According to r2SCAN+SOC, triclinic Ga3Bi3Te4Se2 (P-1) (remark: doubtful: it includes the strain energy of another functional's geometry) has a heat of formation of -0.20 eV/atom.